{"compound": "Zr2N2Se", "space_group": "P63/mmc", "system": "at 8 GPa", "method": "r²SCAN", "volume [Å³ per atom]": 15}